formula	space group	system	functional	V/N [Å³ per atom]
GaAl3P3Sb	R3m	-	GFN1-xTB (tight binding)	22.5
TiAlO3	R-3	-	MACE-MPA-0 (machine-learned potential)	9.7
MgAl2Se4	I-4	-	PET-MAD-S 1.6 (machine-learned potential)	25.5
Cs2CaCd2Se4	C2/m	-3% biaxial strain in the (010) plane	PET-OMAD-S (machine-learned potential)	29.6
orthorhombic CrVB2	Amm2, no. 38	at 2.5 GPa	GGA-PBEsol	8.4
rhombohedral Pd3Ca2Sb	R-3m, no. 166	-	GGA-PBEsol	19.7
orthorhombic MoVZr	Imma, no. 74	-	GGA-PBEsol	16.9
Sc7GaN8	I4/mmm	-	HSE	11.1